Formula, System, Method, Remark, Impurity segregation energy with respect to a substitutional lattice site in bulk NiSi (negative if bound) [eV]
As substituting for Si at the (110) twin boundary in MnP-type NiSi, "substituting on the most open Si site, one solute atom per 0.68 nm²", r2SCAN meta-GGA, not checked against measurements, -0.16